First-principles data

With PET-OMAD-S (machine-learned potential), we obtain for Ga2AlBi3 in P-3m1 a Voigt–Reuss–Hill shear modulus of 4.12 GPa, a modulus of elasticity (Hill average) of 12.00 GPa, a C11 of 46.65 GPa, a C12 of 45.56 GPa, a C13 of 40.36 GPa and a C33 of 82.57 GPa.

Calculations on AuMn in Pm-3m with PBEsol yield a DOS near E<sub>F</sub> (about ±0.4 eV) of 0.591 states/eV per atom, a maximum zone-centre phonon frequency ω<sub>max</sub> of the modelled cell of 197.0 1/cm and a largest atomic spin magnetic moment of 3.752 μB. In the lab, AuMn (phase not stated) shows an ordered moment of 4.6 μB (for Mn, neutron diffraction).